[LC-ωPBE-D3(BJ)/SMD//B3LYP-D4 with no outer waters] complexation reaction [Sb(OH)3] + C3H4O4 ⇌ [Sb(C3H2O4)(OH)(H2O)] + H2O in aqueous medium, ligand, in any protonation state: malonate (remark: not checked against measurements, and ωB97M-V/SMD's mean absolute error on binding constants is 8.1 log units): log10 equilibrium constant (25 °C) = 0.5